Simulation summary

Calculations on a neutral Si-on-Ge antisite in Sn2GeSi5 (Cmm2) (32-atom cell, from the pure elements) with DFT (PBEsol) yield a formation energy of 0.1 eV.
Calculations on a neutral Ag vacancy (next to 2 Ag, 5 Ca and 2 Sr) in Ag$_{4}$Ca$_{3}$Sr (Pmm2, #25) (supercell size: 32 atoms, reference: pure elements) with HSE06 hybrid DFT (remark: doubtful: it includes the strain energy of another functional's geometry) yield a formation energy of 0.7 eV.
With r2SCAN meta-GGA, we obtain for a neutral Te vacancy (4-fold site) in Sc$_{3}$Te$_{4}$ (Cmmm, #65) (scandium-rich, 28 atoms/cell) a formation energy of 1.3 eV.
With DFT-LDA, we obtain for a neutral As vacancy (site 4 of 4) in As$_{8}$Te$_{3}$ (C2/m, #12) (tellurium-rich, 33 atoms/cell) (remark: doubtful: it includes the strain energy of another functional's geometry) a formation energy of 1.7 eV.
With r2SCAN meta-GGA, we obtain for a neutral Se vacancy (4-fold site) in AlNaSe$_{2}$ (C2/m, #12) (supercell size: 32 atoms, reference: pure elements) a formation energy of 3.4 eV.
With DFT (PBEsol), we obtain for a neutral H interstitial in Sn$_{2}$RuZr$_{6}$ (P$\bar{6}$2m, #189) (supercell size: 27 atoms, reference: pure elements) a formation energy of -0.8 eV.
With PET-MAD-S 1.6 (machine-learned potential), we obtain for a neutral Pd vacancy (site 3 of 3) in Cu$_{6}$Pd$_{6}$La (C2/m, #12) (supercell size: 26 atoms, reference: pure elements) a formation energy of 1.7 eV.
Calculations on a neutral Ta vacancy in Hf2TaNbC4 (R-3m) (32-atom cell, from the pure elements) with r²SCAN+D3(BJ)-ATM+SOC (remark: doubtful: it includes the strain energy of another functional's geometry) yield a formation energy of 7.0 eV.
Calculations on a neutral H interstitial in Rb$_{3}$As$_{2}$ (C2/c, #15) (arsenic-rich, 30 atoms/cell) with HSE06 hybrid DFT (remark: doubtful: it includes the strain energy of another functional's geometry) yield a formation energy of -0.4 eV.
With HSE06 hybrid DFT, we obtain for neutral Te on the Ga site in GaIn$_{3}$Te$_{4}$ (Cmmm, #65) (supercell size: 32 atoms, reference: pure elements) (remark: doubtful: it includes the strain energy of another functional's geometry) a formation energy of 0.9 eV.
Calculations on a neutral native O interstitial in rhombohedral TaBiBa$_{2}$O$_{6}$ (supercell size: 40 atoms, reference: pure elements) with MACE-MPA-0 (machine-learned potential) yield a formation energy of 0.7 eV.
Calculations on a neutral Ge-on-Se antisite (site 3 of 5) in Ge7SSe5Te (Cm) (42-atom cell, from the pure elements) with DFT-LDA (remark: doubtful: it includes the strain energy of another functional's geometry) yield a formation energy of 1.6 eV.
With r2SCAN meta-GGA, we obtain for a neutral Al vacancy (site 1 of 2) in Al$_{3}$InN$_{4}$ (Amm2, #38) (supercell size: 32 atoms, reference: pure elements) a formation energy of 9.1 eV.
With PET-OMAD-S (machine-learned potential), we obtain for a neutral Mg vacancy (next to 4 Mg and 12 Zn) in Zn$_{8}$RuMg$_{3}$ (P3m1, #156) (supercell size: 36 atoms, reference: pure elements) a formation energy of 1.3 eV.
With DFT (PBEsol), we obtain for a neutral H interstitial in YCoSb2 (P4/nmm) (32-atom cell, from the pure elements) a formation energy of 0.2 eV.
With DFT (PBEsol), we obtain for a neutral Sr vacancy (site 2 of 2) in In$_{12}$ScSr$_{3}$ (P4/mmm, #123) (supercell size: 32 atoms, reference: pure elements) a formation energy of 2.1 eV.